Simulation summary

PBEsol ΔSCF on r2SCAN+rVV10 geometries gives a surface Hf atom (bonded to 6 O, and to F of the adsorbate; 1.6 Å below the adsorbate-free surface's top heavy atom; one of 3 alike) beside the adsorbed product of the step WF5* → WF4* + F* (earlier: WF6 dissociates at its bond to F) on pristine monoclinic HfO$_{2}$(-111) (coverage 0.76 × 10¹⁴ cm⁻²) (remark: its lab check passed, but had no case like this; the product may have lower forms; less sure for a transition metal in a compound) a core-level Hf 4f7/2 binding-energy shift (relative to the substrate's own line) of 0.22 eV.